Simulation summary

1. amorphous SiO2, Ce on Si's site, mean over sites: DFT-HSE06 (remark: this method failed its lab check; a learned potential made the glass; HSE06 spreads holes too much in silica) transition level above valence band (+1/0) 0.74 eV, transition level below conduction band (+1/0) 6.75 eV, transition level above valence band (0/-1) 4.59 eV, transition level below conduction band (0/-1) 2.91 eV
2. amorphous InGaZnO4, Pd on In's site, mean over sites: DFT-HSE06 (remark: this method failed its lab check; a learned potential made the glass) transition level above valence band (+1/0) 0.96 eV, transition level below conduction band (+1/0) 1.73 eV, transition level above valence band (0/-1) 1.75 eV, transition level below conduction band (0/-1) 0.94 eV